DFT results

As measured, TaSe2 (R-3m) has a = 3.428, c = 19.1 Å (3R, phase reported at Ta excess x 0.03-0.25) and a density of 8.593 g/cm³ (CdCl2 type, powder, X-ray density). When tantalum diselenide [#166] is calculated with r2SCAN+D3(BJ), the cell parameter a is 3.481 Å, the c is 19.25 Å, the ρ_calc is 8.356 g/cm³, the mean NN distance is 2.590 Å and the mean interatomic distance between selenium and its 3 nearest neighbouring atoms is 2.590 Å.

When BaMnFeAs2 [I-4m2] is calculated with r2SCAN, the cell parameter a is 4.162 Å, the c is 12.88 Å, the ρ_calc is 5.926 g/cm³, the mean NN distance is 2.695 Å and the smallest interatomic separation is 2.502 Å.

When P on the S site (site 3 of 4) in W2MoVS8 [#44] (1 in every 16 substituted) is calculated with r2SCAN+D3(BJ), the cell parameter a is 3.180 Å, the cell parameter along the b axis is 24.04 Å, the c is 5.515 Å, the average distance from the dopant site to its 3 nearest neighbors is 2.408 Å and the volumetric strain based on volume per atom is -0.493 %.

When La2RhSi3 [#191] is calculated with r2SCAN, the cell parameter a is 8.292 Å and the c is 4.372 Å.

When MgZn7S5Se3 [#156] is calculated with r2SCAN, the cell parameter a is 3.900 Å and the c is 25.63 Å.

When Pd2Ag7 [#162] is calculated with r2SCAN, the cell parameter a is 4.982 Å and the c is 6.965 Å.

We ran r2SCAN on Pb substituting for Cu in Cu2SnTe3 [Imm2] (1 in 10) and found that its cell parameter a is 4.500 Å, its cell parameter along the b axis is 13.04 Å, its c is 6.090 Å and its volumetric strain based on volume per atom is 3.758 %.

We ran r2SCAN on CaRhBi [#62] and found that its cell parameter a is 7.405 Å, its cell parameter along the b axis is 4.708 Å, its c is 7.953 Å, its ρ_calc is 8.433 g/cm³, its mean NN distance is 2.863 Å and its smallest interatomic separation is 2.732 Å.

When Se on the O site (site 3 of 5) in CaGe2O5 [#2] (3.33% Se-doped) is calculated with HSE06, the cell parameter a is 5.487 Å, the cell parameter along the b axis is 5.584 Å, the c is 6.943 Å, the average distance from the dopant site to its 2 nearest neighbors is 2.342 Å and the volumetric strain based on volume per atom is 3.058 %.

When Zn substituting for Fe (next to 4 B, 6 Co, 4 Fe and 1 Ni) in Fe3Co4NiB4 [Amm2] (1 in 9) is calculated with PBEsol, the cell parameter a is 6.969 Å, the cell parameter along the b axis is 4.170 Å, the c is 7.058 Å, the average distance from the dopant site to its 15 nearest neighbors is 2.479 Å and the volumetric strain based on volume per atom is 0.721 %.

We ran r2SCAN on Zr on the Ti site in titanium dioxide-II [#60] (1 in every 16 substituted) and found that its cell parameter a is 4.577 Å, its cell parameter along the b axis is 5.529 Å, its c is 4.913 Å, its average distance from the dopant site to its 6 nearest neighbors is 2.087 Å and its volumetric strain based on volume per atom is 1.374 %.

When Mn substituting for Fe (site 4 of 4) in NbMo3Fe8 [P3m1] (1 in 24) is calculated with PBEsol (remark: doubtful), the cell parameter a is 4.640 Å, the c is 7.666 Å, the average distance from the dopant site to its 12 nearest neighbors is 2.523 Å and the volumetric strain based on volume per atom is 0.025 %.